Formula  Space group  Theory  Theoretical band gap in the cell [eV]
HgZn4Se5  P21  HSE06, with r2SCAN's spin-orbit correction  1.76